[r2SCAN ΔSCF on r2SCAN+rVV10 geometries] F-terminated monoclinic HfO2(001) (7.6 bridging F/nm²), O atom (bonded to Ru; one of 3 alike) of intact adsorbed RuO4, adsorbate coverage of 0.95 per nm² (remark: its lab check passed, but had no case like this; one of several forms of this termination; the surface is metastable, as it has a lower form; less sure, as electrons probably drifted into a level that the hole pulls down): core-level O 1s binding energy (from the vacuum level of the adsorbate-free surface, calibrated to one measured line) = 538.20 eV, core-level O 1s binding-energy shift (relative to the substrate's own line) = 1.76 eV, final-state (screening) part of the O 1s shift (relative to the substrate's own line) = -0.83 eV
[transition-state theory on RPBE with r2SCAN+rVV10's prefactor] a single Cu adatom at a B step (with a triangular microfacet) of Os(0001) (remark: the same calculation in r2SCAN+rVV10 missed its lab check on barriers): rate per path of descending the step by a hop (25 °C) = 720000 s⁻¹, rate per path of descending the step by a hop (100 °C) = 1.4e+07 s⁻¹, rate per path of descending the step by a hop (250 °C) = 4.2e+08 s⁻¹, rate per path of descending the step by a hop (400 °C) = 2.8e+09 s⁻¹